Simulation summary

the reaction RuCp2* + H* → Ru(Cp)* + CpH* on Ru(10-11) by RPBE//rev-vdW-DF2 (remark: this method puts whole depositions too far uphill) -> reaction energy E_rxn, non-interacting separate adsorbates -1.79 eV
elementary step cyclo[CCCH(O)CHCHCH]* → cyclo[CCCCH(O)CHCH]* + H* on the Mo(321) surface by optB88-vdW//rev-vdW-DF2 (remark: not checked against measurements) -> reaction energy E_rxn, non-interacting separate adsorbates 0.07 eV
methylated a-SiO2 slab modeling SiOCH, bearing 2.8 Si-CH3 groups and 1.4 OH groups per nm², reaction Ru(tmm)(CO)3 → Ru(tmm)(CO)2* + CO (Ru(tmm)(CO)3 = tricarbonyl(trimethylenemethane)ruthenium) at a full inhibitor layer of butyltrihydroxysilane (bound by Si(nBu)(OH)3 → SiC4H11O3* + H*; 2.8 per nm²), less one molecule per cell,, 1.45 nm² cell by ωB97M-V//r²SCAN+rVV10 (remark: not checked against measurements; one patch of a glass that a learned potential made; the slab may have a lower form) -> ΔEr for forming the adsorbed products from the non-interacting reactants 0.76 eV, overall reaction energy, separated reactants to separated products 1.00 eV